crystal	space group	system	theory	remark	result
copper (Cu)	Fm-3m	Ag diffusion via vacancies, on Cu's site, paired with a vacancy of Cu	optB86b-vdW on r2SCAN geometries	the same calculation in r2SCAN missed its lab check on differences between solutes	Q with thermal equilibrium vacancies 1.74 eV; activation energy of diffusion at a fixed vacancy concentration 0.60 eV
TiTaN2	I4_1/amd	diffusion of N-site Ru via N vacancies, an ordered alloy	RPBE on r2SCAN geometries	the same calculation in r2SCAN missed its lab check; diffusion in real samples may be far faster	activation energy for diffusion including the vacancy formation energy relative to N2 2.83 eV
Ti	P63/mmc	Ag migration by the vacancy mechanism, on Ti's site, paired with a vacancy of Ti	RPBE on r2SCAN geometries	the same calculation in r2SCAN missed its lab check on differences between solutes	Q with thermal equilibrium vacancies 2.60 eV; activation energy of diffusion at a fixed vacancy concentration 0.52 eV
zirconium (Zr)	P6_3/mmc	Co diffusion via vacancies, on Zr's site, paired with a vacancy of Zr	optB86b-vdW on r2SCAN geometries	the same calculation in r2SCAN missed its lab check on differences between solutes; a lower path may be missing	Q with thermal equilibrium vacancies 2.72 eV; activation energy of diffusion at a fixed vacancy concentration 0.55 eV
Nb	Im-3m	Al migration by the vacancy mechanism, on Nb's site, paired with a vacancy of Nb	RPBE on r2SCAN geometries	the same calculation in r2SCAN missed its lab check on differences between solutes	Q with thermal equilibrium vacancies 3.09 eV; activation energy of diffusion at a fixed vacancy concentration 0.47 eV
titanium trialuminide (TiAl3)	I4/mmm	Cu diffusion via vacancies, on Al's site, paired with a vacancy of Al, rich limits set by the pure elements or spontaneous vacancies, ignoring other compounds	PBEsol on r2SCAN geometries	the same calculation in r2SCAN missed its lab check; diffusion in real samples may be far faster	Ti-rich activation energy for diffusion via equilibrium vacancies 3.11 eV; Al-rich activation energy for diffusion via equilibrium vacancies 3.65 eV
TaC	Fm-3m	Co migration by the vacancy mechanism, on Ta's site, paired with a vacancy of Ta, rich limits set by the pure elements or spontaneous vacancies, ignoring other compounds	RPBE on r2SCAN geometries	the same calculation in r2SCAN missed its lab check; diffusion in real samples may be far faster	Ta-rich activation energy for diffusion via equilibrium vacancies 6.44 eV; C-rich activation energy for diffusion via equilibrium vacancies 6.02 eV
scandium trialuminide (Al3Sc)	Pm-3m	Ga diffusion via vacancies, on Al's site, paired with a vacancy of Al, rich limits set by the pure elements or spontaneous vacancies, ignoring other compounds	RPBE on r2SCAN geometries	the same calculation in r2SCAN missed its lab check; diffusion in real samples may be far faster	Al-rich activation energy for diffusion via equilibrium vacancies 2.23 eV; Sc-rich activation energy for diffusion via equilibrium vacancies 1.65 eV
TaSi2	P6222	Cu migration by the vacancy mechanism, on Si's site, paired with a vacancy of Si, rich limits set by the pure elements or spontaneous vacancies, ignoring other compounds	PBEsol on r2SCAN geometries	the same calculation in r2SCAN missed its lab check; diffusion in real samples may be far faster	Ta-rich activation energy for diffusion via equilibrium vacancies 2.61 eV; Si-rich activation energy for diffusion via equilibrium vacancies 3.49 eV
TiC	Fm-3m	Si migration by the vacancy mechanism, on C's site, paired with a vacancy of C, rich limits set by the pure elements or spontaneous vacancies, ignoring other compounds	optB86b-vdW on r2SCAN geometries	the same calculation in r2SCAN missed its lab check; diffusion in real samples may be far faster	Ti-rich activation energy for diffusion via equilibrium vacancies 2.16 eV; C-rich activation energy for diffusion via equilibrium vacancies 3.02 eV
Ta	Im-3m	Mo migration by the vacancy mechanism, on Ta's site, paired with a vacancy of Ta	optB86b-vdW on r2SCAN geometries	the same calculation in r2SCAN missed its lab check on differences between solutes	Q with thermal equilibrium vacancies 4.38 eV; activation energy of diffusion at a fixed vacancy concentration 1.19 eV
iridium (Ir)	Fm-3m	Ru diffusion via vacancies, on Ir's site, paired with a vacancy of Ir	PBEsol on r2SCAN geometries	the same calculation in r2SCAN missed its lab check on differences between solutes	Q with thermal equilibrium vacancies 4.81 eV; activation energy of diffusion at a fixed vacancy concentration 2.97 eV
cobalt disilicide (CoSi2)	Fm-3m	Ag diffusion via vacancies, on Co's site, paired with a vacancy of Co, rich limits set by the pure elements or spontaneous vacancies, ignoring other compounds	r²SCAN	this method missed its lab check; an upper bound; diffusion in real samples may be far faster	Co-rich activation energy for diffusion via equilibrium vacancies 4.36 eV; Si-rich activation energy for diffusion via equilibrium vacancies 3.13 eV
titanium disilicide (TiSi2)	Fddd	Ag diffusion via vacancies, on Ti's site, paired with a vacancy of Ti, axes a < b < c, rich limits set by the pure elements or spontaneous vacancies, ignoring other compounds	r²SCAN	this method missed its lab check; an upper bound; diffusion in real samples may be far faster	Ti-rich activation energy for diffusion via equilibrium vacancies 7.93 eV; Si-rich activation energy for diffusion via equilibrium vacancies 6.35 eV
RuTi	Pm-3m	Mo diffusion via vacancies, on Ru's site, paired with a vacancy of Ru, rich limits set by the pure elements or spontaneous vacancies, ignoring other compounds	RPBE on r2SCAN geometries	the same calculation in r2SCAN missed its lab check; an upper bound; diffusion in real samples may be far faster	Ru-rich activation energy for diffusion via equilibrium vacancies 6.51 eV; Ti-rich activation energy for diffusion via equilibrium vacancies 5.03 eV
ruthenium aluminide (RuAl)	Pm-3m	Ti diffusion via vacancies, on Al's site, paired with a vacancy of Al, rich limits set by the pure elements or spontaneous vacancies, ignoring other compounds	r²SCAN	this method missed its lab check; the vacancy wasn't relaxed in its final electronic state; diffusion in real samples may be far faster	Ru-rich activation energy for diffusion via equilibrium vacancies 5.88 eV; Al-rich activation energy for diffusion via equilibrium vacancies 7.30 eV
tungsten (W)	Im-3m	Cu diffusion via vacancies, on W's site, paired with a vacancy of W	optB86b-vdW on r2SCAN geometries	the same calculation in r2SCAN missed its lab check on differences between solutes	Q with thermal equilibrium vacancies 4.85 eV; activation energy of diffusion at a fixed vacancy concentration 1.57 eV
nickel monosilicide (NiSi)	Pnma	Ga diffusion via vacancies, on Si's site, paired with a vacancy of Si, axes b < a < c, rich limits set by the pure elements or spontaneous vacancies, ignoring other compounds	RPBE on r2SCAN geometries	the same calculation in r2SCAN missed its lab check; an upper bound; diffusion in real samples may be far faster	Ni-rich activation energy for diffusion via equilibrium vacancies 1.97 eV; Si-rich activation energy for diffusion via equilibrium vacancies 2.90 eV
TiAlN2	I41/amd	Ni migration by the vacancy mechanism, an ordered alloy, on N's site, paired with a vacancy of N	r²SCAN	this method missed its lab check; diffusion in real samples may be far faster	activation energy for diffusion including the vacancy formation energy relative to N2 6.77 eV
Ta2C	P-3m1	Ru migration by the vacancy mechanism, on Ta's site, paired with a vacancy of Ta, rich limits set by the pure elements or spontaneous vacancies, ignoring other compounds	PBEsol on r2SCAN geometries	the same calculation in r2SCAN missed its lab check; a structure wasn't relaxed in its final electronic state; diffusion in real samples may be far faster	Ta-rich activation energy for diffusion via equilibrium vacancies 8.20 eV; C-rich activation energy for diffusion via equilibrium vacancies 7.20 eV
titanium nitride (TiN)	Fm-3m	Al diffusion via vacancies, on Ti's site, paired with a vacancy of Ti, rich limits set by the pure elements or spontaneous vacancies, ignoring other compounds	RPBE on r2SCAN geometries	the same calculation in r2SCAN missed its lab check; diffusion in real samples may be far faster	Ti-rich activation energy for diffusion via equilibrium vacancies 5.12 eV; N-rich activation energy for diffusion via equilibrium vacancies 3.36 eV
vanadium nitride (VN)	P-6m2	Al diffusion via vacancies, on V's site, paired with a vacancy of V, rich limits set by the pure elements or spontaneous vacancies, ignoring other compounds	RPBE on r2SCAN geometries	the same calculation in r2SCAN missed its lab check; a structure wasn't relaxed in its final electronic state; diffusion in real samples may be far faster	V-rich activation energy for diffusion via equilibrium vacancies 6.00 eV; N-rich activation energy for diffusion via equilibrium vacancies 4.05 eV
nickel monoaluminide (NiAl)	Pm-3m	Li diffusion via vacancies, on Al's site, paired with a vacancy of Al, rich limits set by the pure elements or spontaneous vacancies, ignoring other compounds	r²SCAN	this method missed its lab check; an upper bound; diffusion in real samples may be far faster	Ni-rich activation energy for diffusion via equilibrium vacancies 3.12 eV; Al-rich activation energy for diffusion via equilibrium vacancies 4.17 eV
zirconium nitride (ZrN)	Fm-3m	Cu diffusion via vacancies, on N's site, paired with a vacancy of N, rich limits set by the pure elements or spontaneous vacancies, ignoring other compounds	optB86b-vdW on r2SCAN geometries	the same calculation in r2SCAN missed its lab check; diffusion in real samples may be far faster	Zr-rich activation energy for diffusion via equilibrium vacancies 3.00 eV; N-rich activation energy for diffusion via equilibrium vacancies 5.82 eV
MoP	P-6m2	Co migration by the vacancy mechanism, on P's site, paired with a vacancy of P, rich limits set by the pure elements or spontaneous vacancies, ignoring other compounds	optB86b-vdW on r2SCAN geometries	the same calculation in r2SCAN missed its lab check; an upper bound; diffusion in real samples may be far faster	Mo-rich activation energy for diffusion via equilibrium vacancies 3.57 eV; P-rich activation energy for diffusion via equilibrium vacancies 4.94 eV
niobium nitride (NbN)	P-6m2	vacancy-mediated Nb self-diffusion, self-diffusion, rich limits set by the pure elements or spontaneous vacancies, ignoring other compounds	r²SCAN	this method missed its lab check; diffusion in real samples may be far faster	Nb-rich activation energy for diffusion via equilibrium vacancies 6.83 eV; N-rich activation energy for diffusion via equilibrium vacancies 4.17 eV
Ti5Si3	P63/mcm	Al migration by the vacancy mechanism, on Ti's site, paired with a vacancy of Ti, rich limits set by the pure elements or spontaneous vacancies, ignoring other compounds	r²SCAN	this method missed its lab check; diffusion in real samples may be far faster	Ti-rich activation energy for diffusion via equilibrium vacancies 5.34 eV; Si-rich activation energy for diffusion via equilibrium vacancies 4.03 eV
tungsten disilicide (WSi2)	I4/mmm	Co diffusion via vacancies, on Si's site, paired with a vacancy of Si, rich limits set by the pure elements or spontaneous vacancies, ignoring other compounds	PBEsol on r2SCAN geometries	the same calculation in r2SCAN missed its lab check; may not be converged with the cell's size; the lone guest isn't fully relaxed; diffusion in real samples may be far faster	W-rich activation energy for diffusion via equilibrium vacancies 2.09 eV; Si-rich activation energy for diffusion via equilibrium vacancies 2.76 eV
tantalum nitride (TaN)	P-6m2	Ag diffusion via vacancies, on Ta's site, paired with a vacancy of Ta, rich limits set by the pure elements or spontaneous vacancies, ignoring other compounds	optB86b-vdW on r2SCAN geometries	the same calculation in r2SCAN missed its lab check; diffusion in real samples may be far faster	Ta-rich activation energy for diffusion via equilibrium vacancies 6.10 eV; N-rich activation energy for diffusion via equilibrium vacancies 3.43 eV
molybdenum mononitride (MoN)	Pnma	Ti diffusion via vacancies, on Mo's site, paired with a vacancy of Mo, axes b < c < a, rich limits set by the pure elements or spontaneous vacancies, ignoring other compounds	optB86b-vdW on r2SCAN geometries	the same calculation in r2SCAN missed its lab check; the perfect host can distort, which makes this less sure; diffusion in real samples may be far faster	Mo-rich activation energy for diffusion via equilibrium vacancies 3.94 eV; N-rich activation energy for diffusion via equilibrium vacancies 2.87 eV
Os	P63/mmc	Cu migration by the vacancy mechanism, on Os's site, paired with a vacancy of Os	r²SCAN	this method missed its lab check on differences between solutes	Q with thermal equilibrium vacancies 5.80 eV; activation energy of diffusion at a fixed vacancy concentration 2.52 eV
Mo2N	I41/amd	Ta migration by the vacancy mechanism, on Mo's site, paired with a vacancy of Mo, rich limits set by the pure elements or spontaneous vacancies, ignoring other compounds	r²SCAN	this method missed its lab check; the host's order may not be its lowest; the perfect host can distort, which makes this less sure; a lower path may be missing; diffusion in real samples may be far faster	Mo-rich activation energy for diffusion via equilibrium vacancies 2.66 eV; N-rich activation energy for diffusion via equilibrium vacancies 2.64 eV